When an O atom (bonded to 1 In, 1 Ga and 1 Zn; to 1 In, 1 Ga and 2 Zn without the defect; 2.74 Å from the defect) at an O vacancy holding one H (charge +1; as H on metal; the missing O was bonded to 2 In and 1 Ga; nearest metals In at 2.0 Å, In at 2.2 Å, Ga at 2.9 Å, Ga at 3.1 Å and Zn at 3.2 Å) in amorphous InGaZnO4 of low density (5.53 g/cm³) is calculated with DFT-r2SCAN (remark: such values missed their lab check; a learned potential made the glass), the oxygen-17 quadrupolar coupling C_Q is 3.92 MHz and the quadrupolar asymmetry parameter ηQ is 0.71.
We ran DD-r²SCAN on a sodium interstitial (Naᵢ) in alpha-quartz SiO₂ (space group P3₂21) (M_tot = 1 μ_B at q = 0, M_tot = 0 μ_B at q = -1, metastable state at q = 0) (remark: one charge is never the lowest (negative U); such values missed their lab check) and found that its classical (Franck-Condon) emission energy for radiative electron capture at charge 0 is 0.71 eV, its vertical optical ionization energy, electron to the conduction band, initial charge state -1 is 6.19 eV, its vertical luminescence energy for valence-band hole capture, initial defect charge -1 is 4.39 eV and its vertical valence-band-to-defect transition energy, initial charge 0 is 9.87 eV.
When the band of the bend of NH bonded to Hf and Si (mixed with the symmetric N-C stretch of CH3 bonded to N; one mode per cell) at the reacting site after the step N-H* + Hf(NMe2)4 → N-Hf(NMe2)3* + HNMe2 on β-Si3N4(0001) with 6.0 NH2 and 6.0 NH per nm² (1.5 nm² cell) is calculated with r²SCAN+rVV10 (remark: such values missed their lab check in r2SCAN+rVV10; the product may have lower forms), the ν̃_harm is 974 1/cm.
When HCl adsorbed on bare RuO2(110) (coverage 0.85 per nm², reacted: split into Cl (on Ru) and H (on O), 1 Cl-H bond opened) is calculated with r²SCAN+rVV10 (remark: the slab's magnetism is unchecked; the slab's magnetism is probably much exaggerated), the shortest bond from adsorbate Cl to surface Ru is 2.32 Å, the shortest bond from adsorbate H to surface O is 0.98 Å and the shortest H-bond distance r(H···Cl), surface O-H donor is 2.30 Å.
We ran PBEsol ΔSCF on r²SCAN+rVV10 geometries on an N atom (bonded to 3 Ru of the surface) of adsorbed atomic N on H-covered Ru(0001) (θ = 1 ML, fcc sites) (adsorbate coverage of 0.99 per nm²) (remark: at best metastable, as a reacted form is lower; a bond of the surface opens) and found that its binding energy Eb of the nitrogen 1s level with respect to the Fermi energy after calibration to one experimental line is 396.82 eV.
When F at a vacancy trap on the Al sublattice of Al₃Ru₂ (space group I4/mmm) (lowest-energy Al site, F coordinated by 4 Al and 1 Ru) is calculated with PBEsol on rescaled r²SCAN geometries (remark: not checked against measurements), the binding energy of interstitial fluorine to the vacancy excluding ZPE (positive for attraction) is 1.74 eV and the F–vacancy binding energy (relative to interstitial F, positive for attraction, with r2SCAN ZPE correction) is 1.76 eV.
When ordered Mg₀.₅Cd₀.₅Ag (space group Fm3̄m) is calculated with RPBE (remark: not checked against measurements), the electron-phonon interaction constant lambda is 0.325, the λtr is 0.320 and the logarithmically averaged phonon energy ħω_log is 8.22 meV.
When Zr_Al at the (111) intrinsic stacking fault in AlSb (space group F4̄3m) (charge state +1, relative to its bulk site on the lower-energy side of the polar fault) is calculated with HSE06 on r²SCAN geometries (VASP) (remark: not checked against measurements; uncertain by about 0.005 eV from the potential step across the fault), the E_seg (hexagonal stacking, 0.5 Å from the fault midplane toward the cation face) is -0.090 eV and the site energy at 3.1 Å from the fault center toward the anion face (hexagonal stacking) is -0.054 eV.
We ran ωB97M-V//ωB97X-D3(BJ) on the gas-phase dissociative electron attachment e⁻ + MoF5(NHMe) → MoF4(NHMe)⁻ + F (remark: not checked against measurements) and found that its thermochemical threshold at 0 K is 0.61 eV.
When CH₃NC adsorbed on the Al/Ir termination of IrAl(110) is calculated with rev-vdW-DF2, the q_ads (Bader) is -0.03 e, the change in work function due to adsorption of one adsorbate per 1.02 nm² is -1.26 eV and the maximum harmonic vibrational wavenumber of the adsorbate is 3008 1/cm.
When gaseous Ru(dmpd) (name: (2,4-dimethylpentadienyl)ruthenium) is calculated with ωB97M-V//ωB97X-D3(BJ), the multiplicity of the electronic ground state is 2.
When a ruthenium-for-tantalum substitution (Ru(Ta)) in TaSi₂ (space group P6₂22) is calculated with DFT-r2SCAN, the net Bader charge of ruthenium is -0.59 e, the μ(Ru) is 0.0 Bohr magnetons, the relaxation volume ΔV_rel is -5.1 Å³, the shortest ruthenium-silicon distance is 2.56 Å and the shortest ruthenium-tantalum distance is 3.25 Å.
We ran ωB97M-V//ωB97X-D3(BJ) on GaCl₂(NSi₂H₆)⁻(g) → GaCl₂⁻(g) + NSi₂H₆(g) (remark: not checked against measurements) and found that its dissociation energy at 0 K is 2.48 eV.
We ran r²SCAN+rVV10 on a C atom (bonded to 3 H and N; one of 2 alike) of intact adsorbed 1,3-dimethylimidazol-2-ylidene on non-crystalline HfO₂ carrying 6.7 OH per nm² of surface (adsorbate coverage of 0.84 per nm²) (remark: one small patch, and a learned potential made the glass) and found that its C-H bond distance is 1.09 Å, its C-N bond distance is 1.45 Å and its vertical distance above the highest heavy atom of the adsorbate-free surface is -0.3 Å.
When wurtzite Al₀.₇₅Sc₀.₂₅N doped with 16.7% Y on the cation sites (fully relaxed, single Al₂₈Sc₁₂Y₈N₄₈ SQS) is calculated with DFT-HSE06, the longitudinal acoustic velocity along c (open circuit) is 8.04 km/s.
We ran DFT-r2SCAN on an O atom (bonded to 2 In and 2 Zn; 2.80 Å from the defect) at an O vacancy (charge +2; the missing O was bonded to 1 In and 4 Zn; nearest metals Zn at 2.0 Å, Zn at 2.0 Å, In at 2.3 Å, Zn at 2.8 Å and Zn at 2.9 Å) in amorphous In-Zn oxide (In:Zn = 1:3) (remark: not checked against measurements; a learned potential made the glass; without the cell's charged background, about 0.2 eV higher per unit of positive charge; with the core hole its sign may differ) and found that its O 1s XPS binding energy shift (initial-state approximation) referenced to the mean of all O sites in the defect-free film is 0.49 eV and its initial-state oxygen 1s core-electron binding energy minus that of the same atom without the defect is 0.03 eV.
When the aqueous cleavage of the Si-N bond of Si(NHSiH3)3-NH2 (a cluster model of silicon nitride) by NH2OH (by its O) (3 further explicit waters, etchant at 1 mol/L, associative path) is calculated with PBE0-D3(BJ)/SMD//B3LYP-D4 (remark: this method missed its lab check; ωB97M-V's Si-N barriers are far below those from measured etch rates), the overall free-energy barrier ΔG‡ (25 °C, largest climb from the reactants or any earlier minimum) is 67.4 kJ/mol and the lg(k/s⁻¹) per bond from Eyring theory at 25 °C and c(etchant) = 1 mol/L is 1.0.
When a zinc-for-aluminum substitution (Zn(Al)) in α-Al₂O₃ (q = +1, S = 1, approximate C3 symmetry) is calculated with PBEsol on HSE06 geometries (remark: such values missed their lab check; not corrected for spin contamination), the ZFS parameter D (spin-spin only) is -241 MHz and the magnitude of the transverse zero-field splitting from dipolar spin-spin coupling alone is 0.00 MHz.
When an H atom (neighbours In at 1.88 Å (which has 5 O), In at 2.06 Å (6 O); nearest O at 2.44 and 2.46 Å) at interstitial H (charge -1; as H on metal; nearest metals In at 1.9 Å, In at 2.1 Å, Ga at 2.2 Å, Zn at 3.0 Å and Zn at 3.1 Å) in amorphous phase of In-Ga-Zn-O with 5:1:3 cation stoichiometry is calculated with HSE06 on r²SCAN geometries (remark: such values missed their lab check, which had only other elements; a learned potential made the glass; usually not the lowest form at this charge), the NQCC C_Q for ²H is 0.031 MHz and the quadrupolar asymmetry parameter ηQ is 0.50.
When Os on Ga's site in wurtzite GaN (space group P63mc) (net spin 1 μB at charge +2 and 0 μB at charge +1) is calculated with r²SCAN + one-dimensional multiphonon theory with HSE06 coupling (remark: other routes probably dominate; such values missed their lab check badly, and real capture can be far faster), the electron-capture cross section of the +2 charge state at 300 K, direct multiphonon process is 1.5e-23 cm².
We ran r²SCAN+rVV10 on the reaction SiH2Cl2(g) → SiH2Cl* + Cl* (dissociative adsorption; SiH2Cl goes to the C atom and Cl to the Si atom) at an atom of a step's edge and a top atom bonded to it (bare Si and bare C) on otherwise H-terminated 4H-SiC(0001̄) with bilayer steps (A = 2.62 nm² per surface cell) and found that its d(Si-C) of the new bond, product is 1.85 Å and its d(Cl-Si) of the new bond, product is 2.11 Å.
When the gas-phase oxidative addition Rh(MeCp) + NH3 → RhH(MeCp)(NH2) is calculated with ωB97M-V//ωB97X-D3(BJ), the Eckart tunneling enhancement factor at 100 °C for the highest TS of the reaction on the triplet surface is 2.2, the Eckart tunneling enhancement factor at 200 °C for the highest TS of the reaction on the triplet surface is 1.6, the Eckart tunneling enhancement factor at 300 °C for the highest TS of the reaction on the triplet surface is 1.4 and the Eckart tunneling enhancement factor at 400 °C for the highest TS of the reaction on the triplet surface is 1.3.
We ran DD-PBE0 on r²SCAN geometries on Co interstitial in a-GeSe₂ (in charge state +1, EF = (E_VBM + E_CBM)/2, averaged over the most favourable site per cell) (remark: not checked against measurements; a learned potential made the glass; the guest binds to a flaw of the glass in some cells; the glass settled further in some cells) and found that its solution energy referenced to the isolated Co atom is -3.71 eV.
We ran DFT-r2SCAN on an O atom (neighbours In at 2.12 Å (which has 4 O), In at 2.14 Å (5 O), In at 2.29 Å (6 O), In at 2.36 Å (6 O); 2.42 Å from the defect) at an O vacancy holding two H (charge 0; as two H on metals; the missing O was bonded to 3 In; nearest metals In at 2.0 Å, In at 2.1 Å, In at 2.3 Å, In at 2.8 Å and In at 3.3 Å) in amorphous oxide of In and Zn in the atomic ratio 5:1 (remark: such values missed their lab check; a learned potential made the glass) and found that its oxygen-17 quadrupolar coupling C_Q is 1.98 MHz and its quadrupolar asymmetry parameter ηQ is 0.60.
When the fourth transition state in the aqueous cleavage of the Si-N bond of Si(NH2)3-N(CH3)2 (a cluster model of SiCN) by water (helped by H3PO4) (3 further explicit waters, etchant at 1 mol/L, associative path; at this point: Si-O breaks) is calculated with B3LYP-D4/C-PCM, the r(Si–N_leaving) is 1.966 Å and the absolute value of the imaginary frequency is 106 1/cm.
When a carbon-for-zirconium substitution (C(Zr)) in polar orthorhombic ZrO₂ is calculated with DFT-HSE06 (remark: a further charge may be stable), the lowest stable defect charge state is -2 e.
When perovskite SrTiO3 with 3 Ba for Sr in 4 formula units (lowest arrangement found, (001) film clamped to the lattice of SrRuO3, space group P4mm, pseudocubic axes a ≤ b) is calculated with r²SCAN+rVV10 (remark: not checked against measurements; for one orientation of the dopants; omits the quantum motion that keeps real SrTiO3 non-polar; includes local shifts around the defects), the average polar shift of Ti in the a direction is 0.000 Å, the b component of the average Ti polar displacement is 0.000 Å and the avg. Ti polar shift ∥ c is 0.173 Å.
We ran r²SCAN+rVV10//rev-vdW-DF2 on Hf(NH₂)Cl₂* dissociation to Hf(NH₂)Cl* + Cl* on the HfN(100) surface exposing both Hf and N (remark: this method puts whole depositions too far uphill; the program warned about an electronic state) and found that its ΔEr (each adsorbed species calculated separately) is -0.05 eV.
When H penetration into stepped Mo(321) (H overlayer of areal density 10.8 nm⁻² (6 atoms per cell), most weakly held atom penetrating from its optimal site on the surface to its optimal site no more than 2.15 Å beneath it, remainder left adsorbed) is calculated with r²SCAN+rVV10 on rescaled rev-vdW-DF2 geometries (remark: not checked against measurements; a lower route may have been missed), the overall classical barrier height (ZPE excluded) is 1.38 eV.
We ran r²SCAN+rVV10 on (cyclopentadienyl)tris(dimethylamido)hafnium adsorbed on a full inhibitor layer of methanethiol (bound by MeSH → CH3S* + ½ H2; 6.1 per nm²), less one molecule per cell, on clean Cu(111) (A = 1.48 nm² per cell) (remark: not checked against measurements) and found that its adsorption energy for molecular (undissociated) adsorption, negative if favourable is -0.89 eV.
We ran ωB97M-V/SMD//B3LYP-D4 on the first intermediate in the aqueous cleavage of the Si-Si bond of SiH(GeH3)(SiH3)-SiH3 (a cluster model of SiGe) by F⁻ (3 further explicit waters, etchant at 1 mol/L, associative path; at this point: adduct) and found that its WBI(Si–Si_leaving) is 0.98, its central Si atomic charge (IAO) is 0.38 e, its intrinsic atomic orbital (IAO) charge of the departing silicon is 0.36 e and its Wiberg bond order of the new Si–F bond is 0.27.
When Ta-site W in amorphous Ta₇₅Si₂₅ (avg. over sites) is calculated with DFT-r2SCAN (remark: a learned potential made the glass), the W Bader charge is -0.55 e, the atoms-in-molecules (AIM) volume of W is 18.8 Å³, the magnetic moment per W atom is 0.0 Bohr magnetons and the distance between W and the closest atom is 2.46 Å.